According to HSE06 (VASP, unrelaxed, k points: 2), a-Ti<sub>0.50</sub>Si<sub>0.50</sub>/Si interface model 5 with B_Si in plane 5 (site 2, 4 Si in the first shell) has a segregation energy from the bulk of -0.72 eV and a shift of the electron barrier of 1.003 eV.
At the HSE06 with spin–orbit coupling level, B_Si in the film at the a-Ti<sub>0.33</sub>(Si,Ge)0.67/Si<sub>0.5</sub>Ge<sub>0.5</sub> interface (sample 4, site 7, neighbors: 4 Ti, 2 Ge, 2 Si) shows a segregation energy from the bulk of -0.68 eV and a shift of the electron barrier of 0.000 eV.